{"compound": "diamond cubic Si", "space_group": "Fd-3m, cubic", "system": "(Se_Si–S_Si) defect complex, spin-polarized, total moment 1 μB at charge state +1 and 0 μB at charge state 0", "method": "DD-r²SCAN", "remark": "depends on the cell's size; such barriers missed their lab check, and real ones can be far lower", "activation barrier for capture of an electron at charge +1, Marcus model [eV]": 0.43}
{"compound": "beta-Ga2O3", "space_group": "C2/m, monoclinic", "system": "point defect Se_O, O site with Ga coordination number 4 and average bond distance 2.01 Å, supercell moment 0 μB for charge +6, 1 μB for charge +5", "method": "DFT (r2SCAN)", "remark": "it has rearranged away from the named sites; one charge is never the lowest (negative U); an unsure charge correction; the host also self-traps holes; from an extrapolated curve; such barriers missed their lab check, and real ones can be far lower", "Marcus activation energy for hole capture by the defect in charge state +5 [eV]": 0.32}
{"compound": "hexagonal La2O3", "space_group": "P-3m1, trigonal", "system": "point defect Ge_La, total spin moment of 1 μB in the 0 charge state and 0 μB in the -1 charge state, with a metastable structure in the 0 charge state", "method": "DFT (r2SCAN)", "remark": "one charge is never the lowest (negative U); the host also self-traps holes; such barriers missed their lab check, and real ones can be far lower", "Marcus activation energy for hole capture by the defect in charge state -1 [eV]": 0.07}
{"compound": "4H-SiC", "space_group": "P63mc, hexagonal", "system": "(F_i–Mg_Si) defect complex, Si(k) site, total magnetization 1 μ_B (q = 0) and 0 μ_B (q = -1)", "method": "DFT (r2SCAN)", "remark": "one vibration describes it poorly; other motions may carry the capture; the carrier moves to other atoms on the way, and a lower barrier may exist; such barriers missed their lab check, and real ones can be far lower", "Marcus activation energy for hole capture by the defect in charge state -1 [eV]": 0.13}